compound & symmetry & system & theory & remark & surface energy per unit area [J/m²] \\
\hline
MnFeTe2 & P-3m1 & (10-10) surface, 10.6 Å film & MACE-MPA-0 (machine-learned potential) & - & 0.3 \\
cubic PtVSi(110) & F$\bar{4}$3m, No. 216 & t$_{film}$ = 6.2 Å & RPBE & doubtful: it includes the strain energy of another functional's geometry & 1.7 \\
trigonal Hg$_{2}$SeTe(11$\bar{2}$0) & P3m1, No. 156 & t$_{film}$ = 4.6 Å & PBE & - & 0.0 \\
tetragonal Pb$_{4}$AuRh(100) & I422, No. 97 & t$_{film}$ = 10.7 Å & PBE & - & 0.4 \\
o-HfO$_{2}$(100) & Pca2$_{1}$, No. 29 & t$_{film}$ = 5.2 Å & MACE-MPA-0 (machine-learned potential) & doubtful: the cells may differ in a second way, such as a distortion that only some of them made, so their differences needn't come from the stated change & 0.9 \\
tetragonal IrNa$_{4}$O$_{4}$(001) & I4/m, No. 87 & t$_{film}$ = 7.1 Å & PBE & - & 0.4 \\
M'-YTaO4 & P2/c & (010) surface, 16.3 Å film & MACE-MPA-0+D3(BJ) (machine-learned potential) & - & 0.9 \\
rhombohedral In$_{2}$SiS(11$\bar{2}$0) & R3m, No. 160 & t$_{film}$ = 8.5 Å & r2SCAN+rVV10 & doubtful: it includes the strain energy of another functional's geometry & 0.5 \\
orthorhombic SiGeO$_{4}$(110) & C222$_{1}$, No. 20 & t$_{film}$ = 5.0 Å & SevenNet-0+D3(BJ) (machine-learned potential) & doubtful: the cells may differ in a second way, such as a distortion that only some of them made, so their differences needn't come from the stated change & 0.7 \\
tetragonal Na$_{2}$ClF(110) & P4/mmm, No. 123 & t$_{film}$ = 5.3 Å & PBE & - & 0.1 \\
CrB-type CaSi(001) & Cmcm, No. 63 & t$_{film}$ = 15.6 Å & PBEsol & doubtful: it includes the strain energy of another functional's geometry & 0.9 \\
BaSb2O6 & P-31m & (11-20) surface, 8.1 Å film & PBE & - & 1.0 \\